First-principles data

Calculations on LuB2C (Pbam) (r2SCAN structure, axes c < a < b) with PBEsol + Boltzmann transport with a constant mean free path (remark: the same calculation in r2SCAN missed its lab check; so anisotropic that a polycrystal's value can lie far from the mean) yield a n$_{H}$(295 K) from the magnitude of the mean Hall coefficient of 3.41 ×10²² cm⁻³ and a 295 K Hall mobility per nm of MFP of 1.01 cm²/Vs.
Calculations on the La-Pd-Sn compound LaPdSn$_{2}$ (Cmcm, orthorhombic) (geometry optimized at the r²SCAN level, axis convention a < c < b) with PBEsol + Boltzmann transport with a constant mean free path (remark: the same calculation in r2SCAN missed its lab check; so anisotropic that a polycrystal's value can lie far from the mean) yield a n$_{H}$(295 K) from the magnitude of the mean Hall coefficient of 2.10 ×10²² cm⁻³ and a 295 K Hall mobility per nm of MFP of 1.59 cm²/Vs.